Computed values

compound; symmetry; functional; average bond length from Mn to its 8 closest atoms [Å]; average bond length from Hf to its 8 closest atoms [Å]
Hf5MnAs4; C2/m; DFT-PBEsol; 2.715; 2.824